Computed values

With r2SCAN, we obtain for Ba2SiO4 (P21/m) (-2.4% biaxial strain in the (100) plane) a calculated band gap of 5.3 eV. With DD-r²SCANH, we obtain for tetragonal Mg2AuAlTe4 (I-42m) (constrained to the Mg2AgAlTe4 lattice) a calculated smallest direct gap of 2.226 eV. Calculations on HgIrF6 (R-3) with SevenNet-0 (machine-learned potential) yield a bulk modulus of 13 GPa. Calculations on trigonal Li2SnF6 (P321) with HSE06 yield an electron effective mass of 0.75 electron masses. Calculations on tetragonal ScMnGa (P4/nmm) with PBEsol yield a formation energy of -0.3 eV per atom. Calculations on In5AlP4Sb2 (Cm) (+1% uniaxial strain along [010]) with optPBE-vdW yield an energy relative to the unstrained cell of 0.622 meV/atom and a uniaxial stress, positive in tension of 0.694 GPa. With LDA, we obtain for Cr3Si-type Nb3Si (+2.4% biaxial strain parallel to (111), zero out-of-plane strain) a calculated band gap of 0.0 eV. Measurements on unstrained Nb3Si (A15, Pm-3n) find a band gap of 0 eV (a metal, no gap). Calculations on tetragonal ordered ZnS0.5Te0.5 (I-42d) with SCAN0 yield a calculated band gap of 3.4 eV. Experiment gives ZnS0.5Te0.5 (alloy) a band gap of 2.36 eV. Calculations on tetragonal ordered Mg0.5Hg0.5Se (P-4m2) with PBEsol yield an elastic constant C33 of 56.09 GPa, an elastic constant C44 of 21.54 GPa, a Poisson's ratio (Hill average) of 0.366, a longitudinal speed of sound in a polycrystal of 3.447 km/s, a transverse speed of sound in a polycrystal of 1.587 km/s and an elastic Debye temperature of 176.2 K. With r²SCAN-L, we obtain for orthorhombic BaGa4O7 (Pmn2_1) ((001) in-plane biaxial strain of -1%) a calculated band gap of 3.1 eV. Calculations on triclinic HfZr2CrC4 (P1) (P1 ordered phase) with HSE03 yield a density of states within about 0.4 eV of the Fermi level of 0.208 states/eV per atom, a spin polarisation near the Fermi level of 47.26 % and a largest spin moment on one atom of 2.511 μB. Calculations on V2ClI5 (Amm2) with rev-vdW-DF2 yield a formation energy of -0.9 eV per atom.